* Ag₂PbBr₄ in C2/m, Cl at the Br position (2-fold site), sublattice concentration 1/16: WC (remark: doubtful: it includes the strain energy of another functional's geometry) substitution energy -0.16 eV
* Y4SiPTe2 in P2/m, As substituting for Si, 1 in 4: r²SCAN substitution energy -1.80 eV
* K₂TaRuO₆ in Fm3̄m, Ti at the Ta position, sublattice concentration 1/4: PBEsol (remark: not the ground state; doubtful) substitution energy 1.06 eV
* TlCdZrF₇ in Cmcm, In at the Cd position, sublattice concentration 1/4: SOGGA11 (remark: doubtful: it includes the strain energy of another functional's geometry) substitution energy 1.04 eV
* CdHgSSe in Pm, Au substituting for Cd (site 1 of 2), 1 in 8: r2SCAN+rVV10 substitution energy 2.47 eV
* Rb₄CdCl₆ in R3̄c, Cs at the Rb position (8-fold site), sublattice concentration 1/16: PBEsol substitution energy -0.08 eV
* BaIrIn₄ in Pmma, Al at the In position (next to 2 Ir), sublattice concentration 1/16: HSE06 substitution energy -0.64 eV
* Nb₅Te₄ in I4/m, Na at the Nb position (12-fold site), sublattice concentration 1/15: optB88-vdW (remark: doubtful: it includes the strain energy of another functional's geometry) substitution energy 1.97 eV
* Hf₂TaSSe₅, Nb at the Ta position in a sheet, sublattice concentration 1/5: r²SCAN (remark: doubtful: the cells may differ in a second way, such as a distortion that only some of them made, so their differences needn't come from the stated change) substitution energy -0.26 eV
* Mg₃Zr₄ in P6₃/m, Al at the Mg position, sublattice concentration 1/12: PET-OMat-S (machine-learned potential) substitution energy -0.57 eV
* Pd2Ag7 in P-31m, Mg substituting for Ag (next to 10 Ag and 2 Pd), 1 in 21: PET-OMat-S (machine-learned potential) substitution energy -0.89 eV
* copper germanium telluride in Cm, Pb at the Ge position, sublattice concentration 1/5: r2SCAN+SOC (remark: doubtful: it includes the strain energy of another functional's geometry) substitution energy 0.00 eV
* stannite Cu₂CdSnTe₄, Mo at the Cd position, sublattice concentration 1/4: PET-OMat-S (machine-learned potential) substitution energy 2.38 eV
* W₃CrB₄ in P1, Ga at the B position (site 4 of 4), sublattice concentration 1/16: LDA (remark: doubtful: it includes the strain energy of another functional's geometry) substitution energy 2.69 eV
* Au₃Ag₂Zn₂ in C2/m, Al at the Zn position, sublattice concentration 1/8: HSE06 (remark: doubtful: it includes the strain energy of another functional's geometry) substitution energy -0.24 eV
* ScRhAu₂ in I4/mmm, Zr at the Sc position, sublattice concentration 1/9: MACE-MPA-0 (machine-learned potential) substitution energy 0.07 eV